First-principles data

r2SCAN+rVV10 gives barium replacing cesium in CsAgAu2Se2 (C2/m, #12) (1 out of 6) a calculated width of the largest electronic gap close to EF of 1.463 eV and a calculated energy of the lowest unoccupied state relative to the highest occupied state of 0.000 eV.